Formula & System & Theory & Distance between B and its 4 nearest Si neighbours [Å] & k$_{stretch}$(B–Si) for the 4 nearest Si atoms [eV/Å²] \\
\hline
silicon & B substitutional (B$_{\mathrm{Si}}$), charge -1 & HSE06 & 2.09 & 6.4 \\